At the PBEsol at r2SCAN's lattice level, F on O's site next to N on O's site in alpha-SnO in P4/nmm (charge 0, C2 symmetry) shows a mean N–Sn distance over 4 neighbors of the defect N atom in a 72-site cell with one k-point of 2.188 Å and a mean F–Sn distance over 2 neighbors of the defect F atom in a 72-site cell with one k-point of 2.308 Å.
At the r2SCAN level, S substituting for Ir at the coincidence interface of IrAl(110) with Ta-terminated WC-type TaN(0001) (one solute atom per 1.14 nm², matched at 9:16 surface cells, rotated by 5.9°, TaN strained by -0.4% and -4.2%) (remark: not checked against measurements; an idealized interface, with no sites tried inside the TaN) shows an energy of the solute at its most stable segregation site minus that on a substitutional site in bulk IrAl of -2.01 eV.
At the BEEF-vdW on rev-vdW-DF2 geometries level, an ordered monolayer of the thiol C7H8S (R-SH → RS* + ½ H2, R = benzyl) on adsorbate-free Al(111) surface (4.15 molecules per nm², 2 per cell) (remark: not checked against measurements) shows a work function of the unfunctionalized surface of 4.27 eV.
According to optB88-vdW//rev-vdW-DF2, the elementary step CH3C(CH)OH* → CH3C(CH)O* + H* at the Al/Ru-terminated (110) surface of RuAl (remark: the same calculation in rev-vdW-DF2 missed its lab check) has a forward activation barrier from the adsorbed reactant of 0.59 eV.
At the transition-state theory on RPBE//r2SCAN+rVV10 level, the reaction SiH2Cl2(g) → SiHCl2* + H* (dissociative adsorption; SiHCl2 goes to the Ge atom and H to the Ga atom) at the two atoms of one dimer (bare Ge and bare Ga) on unpassivated, adsorbate-free Ge(001) surface, 2×1 (2.56 nm² cell) (remark: r2SCAN+rVV10 missed its lab check on barriers; a lower path may exist) shows a decadic logarithm of the rate per available site in 1/s, from the gas phase over the barrier, at 1 Torr and 300 °C of -6.7, a decadic logarithm of the rate per available site in 1/s, from the gas phase over the barrier, at 1 Torr and 400 °C of -5.5 and a decadic logarithm of the rate per available site in 1/s, from the gas phase over the barrier, at 1 Torr and 500 °C of -4.6.
At the TASK level, near-interface C_O plus H in an a-Al2O3/a-In3GaZn2O8 stack (5.3 Å into the amorphous In3GaZn2O8 from interface 1) (remark: one site in one model; shallow levels aren't counted; the passivant doesn't stay bonded at the defect; includes a wider rearrangement of the stack; its depth differs with its charge) shows a thermodynamically stable charge state with EF at the valence band maximum of amorphous In3GaZn2O8 of 7 e and a most stable charge state when EF lies at the CBM of a-In3GaZn2O8 of 5 e.
At the HSE06 on r2SCAN geometries level, an In atom (bonded to 5 O; 2.78 Å from the defect) at interstitial H (charge +1; as a hydroxyl; nearest metals Zn at 2.5 Å, Zn at 2.5 Å, In at 2.6 Å, In at 2.7 Å and In at 2.8 Å) in amorphous In-Ga-Zn oxide (In:Ga:Zn = 1:3:2) (remark: such values missed their lab check, which had only other elements; a learned potential made the glass) shows a ¹¹⁵In NMR quadrupolar coupling parameter C_Q of 228 MHz.
According to HSE06 ΔSCF on r2SCAN+rVV10 geometries, a Cl atom (bonded to Zr; one of 4 alike) of intact adsorbed ZrCl4 on β-Si3N4(0001) surface with 6.0 F and 6.0 NH per nm² (coverage 0.67 per nm²) (remark: its lab check passed, but had no case like this) has a Cl 2p3/2 binding energy (referenced to the vacuum level of the adsorbate-free surface, calibrated to one measured line) of 204.63 eV.
At the binary-encounter-Bethe (BEB) theory on G0W0 levels//ωB97X-D3(BJ) level, gaseous InMe3(PMe3) (name: trimethyl(trimethylphosphine)indium) (remark: not checked against measurements) shows an incident electron energy at maximum ionization cross section of 70 eV.
According to r2SCAN, heavily Be-doped GaAlAs2 (P-4m2) with 6.25% substitution on the Al sublattice (6.8×10²⁰ cm⁻³) (ordered alloy, periodic array of neutral dopants, at the undoped r2SCAN lattice, no spin-orbit coupling) (remark: not checked against measurements) has a doped-to-undoped band velocity ratio at the Fermi surface, corrected for supercell band folding of 1, an unfolded spectral weight at the Fermi level of 98 %, a relative Be weight in the band's Fermi-surface states of 0.8 % and a Fermi-surface band character from the original atom on the dopant site, before substitution of 0.5 %.
According to G0W0@ωB97X-D3(BJ)//ωB97X-D3(BJ), gaseous FeH(CO)3 (name: tricarbonylhydridoiron) (remark: not checked against measurements) has a vertical ionization energy from occupied level 1 (counted from the HOMO, degenerate levels as one) of 7.9 eV, a vertical ionization energy from occupied level 2 (counted from the HOMO, degenerate levels as one) of 8.1 eV, a vertical ionization energy from occupied level 3 (counted from the HOMO, degenerate levels as one) of 8.5 eV, a vertical ionization energy from occupied level 4 (counted from the HOMO, degenerate levels as one) of 8.6 eV, a vertical ionization energy from occupied level 5 (counted from the HOMO, degenerate levels as one) of 8.9 eV and a vertical ionization energy from occupied level 6 (counted from the HOMO, degenerate levels as one) of 9.3 eV.
At the r2SCAN ΔSCF on r2SCAN+rVV10 geometries level, an N atom (bonded to 2 C and Si) of intact adsorbed SiMe2(NMe2)2 on pristine GaAs(110) (coverage 0.74 per nm²) (remark: not checked against measurements) shows a N 1s core-level shift with respect to N bound to 2 C and Si in gaseous bis(dimethylamino)dimethylsilane of 0.18 eV, an initial-state N 1s binding-energy shift vs. N bound to 2 C and Si in gas-phase bis(dimethylamino)dimethylsilane of 1.49 eV and a relaxation part of the N 1s BE shift with respect to N bonded to 2 C and one Si in gas-phase BDMADMS of -1.31 eV.